Calculated properties

formula  space group  functional  result
LiSbSe2  P-3m1  r2SCAN+D4  computed Kane energy at the minimum direct band gap 0.69 eV; computed optical absorption edge minus bandgap 0.43 eV
NaGeNS  Pmn2_1, orthorhombic  r2SCAN+rVV10  computed Kane energy at the minimum direct band gap 0.48 eV
Pd2RbSe3  R-3m, rhombohedral  r2SCAN meta-GGA  computed Kane energy at the minimum direct band gap 0.44 eV
AuBa2O3  C2/m, monoclinic  r2SCAN meta-GGA  computed Kane energy at the minimum direct band gap 3.17 eV; computed optical absorption edge minus bandgap 0.13 eV